Simulation summary

We ran r2SCAN+D4 on LuCdCCl (space group P-3m1) and found that its density is 7.39 g/cm³ and its energy above competing phases is 344 meV/atom.